| crystal | space group | case | functional | result |
|---|---|---|---|---|
| NiCu3Al4 | Pmmm, no. 47 | uniaxially strained by +2.4% along [100] | PBEsol | distance from aluminum to the furthest atom in its first coordination sphere 2.965 Å; mean transverse strain ε_trans -1.064 % |
| In5AlP6 | Cm, no. 8 | uniaxially strained by +3% along [001] | r2SCAN | distance from aluminum to the furthest atom in its first coordination sphere 2.434 Å; mean transverse strain ε_trans -1.003 % |
| Ag3Cu4Al5 | Cmm2, no. 35 | - | PBEsol | distance from aluminum to the furthest atom in its first coordination sphere 3.198 Å |
| Ag6AlBi | Pmm2 | - | PBE | distance from aluminum to the furthest atom in its first coordination sphere 3.267 Å |
| In3AlP4 | Amm2 | +2% uniaxial strain along [010] | PBE | distance from aluminum to the furthest atom in its first coordination sphere 2.456 Å; mean transverse strain ε_trans -0.534 % |
| Pb2AlNbO6 | Pmm2, no. 25 | (001)-plane biaxial strain: -1.5% | LDA | distance from aluminum to the furthest atom in its first coordination sphere 2.060 Å; lattice strain perpendicular to the (001) planes 1.488 % |
| Y2AlSi2 | Immm, no. 71 | uniaxially strained by +4.5% along [010] | r2SCAN | distance from aluminum to the furthest atom in its first coordination sphere 2.666 Å; mean transverse strain ε_trans -1.005 % |
| AlNbAs2Cl2 | P2/m, no. 10 | at p = 8 GPa | r²SCAN+D3(BJ) | distance from aluminum to the furthest atom in its first coordination sphere 2.507 Å; relative change in volume ΔV/V0 -13.63 % |
| Al2B3N5 | C2, no. 5 | (001)-plane biaxial strain: -1.5% | PBEsol | distance from aluminum to the furthest atom in its first coordination sphere 1.862 Å; lattice strain perpendicular to the (001) planes 0.916 % |
| InGa2AlP4 | Amm2, no. 38 | (100)-plane biaxial strain: -2% | PBEsol | distance from aluminum to the furthest atom in its first coordination sphere 2.396 Å; lattice strain perpendicular to the (100) planes 1.360 % |
| Ga2Al2As3Bi | Pm, no. 6 | uniaxially strained by -0.5% along [100] | PBE | distance from aluminum to the furthest atom in its first coordination sphere 2.691 Å |
| La4CuAlO8 | C2/m, no. 12 | (010)-plane biaxial strain: +1.2% | PBEsol | distance from aluminum to the furthest atom in its first coordination sphere 1.833 Å; lattice strain perpendicular to the (010) planes -1.016 % |
| Al2B4N5P | Cm, no. 8 | at p = 1.5 GPa | r²SCAN+rVV10 | distance from aluminum to the furthest atom in its first coordination sphere 1.854 Å; relative change in volume ΔV/V0 -3.814 % |
| Au2GaAl3 | Pmmm, no. 47 | at p = 3 GPa | PBE | distance from aluminum to the furthest atom in its first coordination sphere 2.778 Å; relative change in volume ΔV/V0 -3.494 % |
| Cu2InAlO4 | C2/m, no. 12 | uniaxially strained by +0.5% along [100] | PBEsol | distance from aluminum to the furthest atom in its first coordination sphere 1.973 Å |
| SrAl2ZrO6 | Imm2 | at 1.5 GPa | PBE | distance from aluminum to the furthest atom in its first coordination sphere 2.053 Å; relative change in volume ΔV/V0 -0.903 % |